Computed values

Ti2MgO4 spinel (Fd-3m), pressurized to 5 GPa; DFT (LDA); density of states within about 0.4 eV of the Fermi energy: 0.535 states/eV per atom
WNb3O8 (Cmmm), ε_biax = +1.5% in the (100) plane; DFT (r2SCAN); density of states within about 0.4 eV of the Fermi energy: 0.416 states/eV per atom; mean in-plane normal stress in the tension-positive convention: 8.453 GPa
CeNO4 (Cmcm), +3% uniaxial strain along [100]; DFT (PBE) (remark: doubtful); density of states within about 0.4 eV of the Fermi energy: 0.771 states/eV per atom; spin polarisation of the electronic states near the Fermi level: 83.57 %
W2Ti2S3Se5 (P3m1); PBE+D3(BJ); density of states within about 0.4 eV of the Fermi energy: 0.292 states/eV per atom
Sn3MoS8 (R-3m), ε_biax = +2.4% in the (0001) plane; PW91; density of states within about 0.4 eV of the Fermi energy: 0.480 states/eV per atom
Pd2PtHfGe2 (P2/m), [100]–[010] shear strain: +3.6%; DFT (PBE); density of states within about 0.4 eV of the Fermi energy: 0.556 states/eV per atom; strain energy per atom: 2.514 meV atom⁻¹; shear stress: 1.352 GPa
Co12TaTi3 (R-3m), ε_biax = -1.2% in the (0001) plane; optB86b-vdW; density of states within about 0.4 eV of the Fermi energy: 1.155 states/eV per atom
Al4In2N5Sb (P3m1), ε_biax = -1% in the (0001) plane; rev-vdW-DF2; density of states within about 0.4 eV of the Fermi energy: 0.112 states/eV per atom; strain energy per atom: 2.933 meV atom⁻¹; mean in-plane normal stress in the tension-positive convention: -3.198 GPa
Al7CuRu8 (I4/mmm), ε_biax = +0.5% in the (001) plane; DFT (r2SCAN); density of states within about 0.4 eV of the Fermi energy: 0.800 states/eV per atom; strain energy per atom: 0.726 meV atom⁻¹; mean in-plane normal stress in the tension-positive convention: 1.719 GPa
AlTi6SiC4 (P-6m2); rev-vdW-DF2 (remark: doubtful: the average over energy may be far from the value at the Fermi level itself, and can even change the other way); density of states within about 0.4 eV of the Fermi energy: 0.325 states/eV per atom
Ga6N5P (P3m1), +1% biaxial strain in the (0001) plane; DFT (r2SCAN); density of states within about 0.4 eV of the Fermi energy: 0.036 states/eV per atom
NbHfO4 (Pc); DFT (PBEsol); density of states within about 0.4 eV of the Fermi energy: 0.382 states/eV per atom
Bi-II; DFT (PBEsol); density of states within about 0.4 eV of the Fermi energy: 0.550 states/eV per atom
VHfSe4 (P-3m1), ε_biax = +2% in the (0001) plane; PBE+D3(BJ); density of states within about 0.4 eV of the Fermi energy: 0.478 states/eV per atom; spin polarisation of the electronic states near the Fermi level: 68.11 %; maximum site-projected spin moment: 1.291 Bohr magnetons; strain energy per atom: 6.010 meV atom⁻¹; mean in-plane normal stress in the tension-positive convention: 2.220 GPa
PtCo2Fe (Cm), +0.75% strain applied along the [001] axis; DFT (PBE); density of states within about 0.4 eV of the Fermi energy: 1.101 states/eV per atom; spin polarisation of the electronic states near the Fermi level: -57.66 %; maximum site-projected spin moment: 2.818 Bohr magnetons; strain energy per atom: 0.598 meV atom⁻¹; uniaxial normal stress (compression negative): 2.211 GPa
Cu2CoSnSe4 (Fmm2), +2.25% shear strain between [100] and [010]; WC; density of states within about 0.4 eV of the Fermi energy: 0.501 states/eV per atom; maximum site-projected spin moment: 1.745 Bohr magnetons